DFT results

| Compound | Symmetry | Case | Method | Remark | Result |
|---|---|---|---|---|---|
| Ag2CdSiS3Te | Cm, monoclinic | +1.6% isotropic strain within the (001) plane | PET-MAD-S 1.6 (machine-learned potential) | - | strain energy per atom 1.934 meV/atom; mean in-plane normal stress in the tension-positive convention 0.809 GPa |
| PtCu5Al4 intermetallic | P3m1, trigonal | -1.2% isotropic strain within the (0001) plane | HSE06 | - | strain energy per atom 3.509 meV/atom; mean in-plane normal stress in the tension-positive convention -3.236 GPa |
| gold silicide (AuSi2) | Pbca, orthorhombic | +3% shear, axes [100] and [001] | SG4 | - | strain energy per atom 2.380 meV/atom; shear stress 1.501 GPa |
| magnesium indium tin antimonide (MgInSnSb) | P4mm, tetragonal | uniaxial [001] strain of +1.5% | PET-MAD-S 1.6 (machine-learned potential) | - | strain energy per atom 0.108 meV/atom; uniaxial stress σ (positive in tension) 0.126 GPa |
| Pb3SnSeTe2S | Pmm2, orthorhombic | +0.8% isotropic strain within the (001) plane | PET-OMAD-S (machine-learned potential) | - | strain energy per atom 0.958 meV/atom; mean in-plane normal stress in the tension-positive convention 0.620 GPa |
| Al2GaPAs2 | Imm2, orthorhombic | +6.75% shear, axes [100] and [001] | PET-OMat-S (machine-learned potential) | - | strain energy per atom 17.58 meV/atom; shear stress 3.676 GPa |
| ZnRhSi2 | P4/nmm | +3% uniaxial strain along [010] | PET-OMAD-S (machine-learned potential) | - | strain energy per atom 0.387 meV/atom; uniaxial stress σ (positive in tension) 0.435 GPa |
| BaAlAsPO8 | P3m1, trigonal | +1.8% shear, axes [1-100] and [0001] | PET-OMAD-S (machine-learned potential) | - | strain energy per atom 0.381 meV/atom; shear stress 0.459 GPa |
| C40 CrSi2 | P6222 | -1.5% biaxial strain in the (0001) plane | PET-MAD-S 1.6 (machine-learned potential) | - | strain energy per atom 6.455 meV/atom; mean in-plane normal stress in the tension-positive convention -6.113 GPa |
| wurtzite zinc polonide | - | +1% isotropic strain within the (0001) plane | r2SCAN+SOC | - | strain energy per atom 1.569 meV/atom; mean in-plane normal stress in the tension-positive convention 0.764 GPa |
| BaCa3Rh6Cu2 intermetallic | R3m, rhombohedral | uniaxially strained by -3.6% along [0001], zero transverse strain | r2SCAN | doubtful | strain energy per atom 12.84 meV/atom |
| spinel zinc gallate | - | +1.5% isotropic strain within the (001) plane | r2SCAN | - | strain energy per atom 3.415 meV/atom; mean in-plane normal stress in the tension-positive convention 3.524 GPa |